Computed values

Q: What does DFT (r2SCAN) give for ZrCoBi (F-43m)?
A: The V/N is 19.7 Å^3/atom.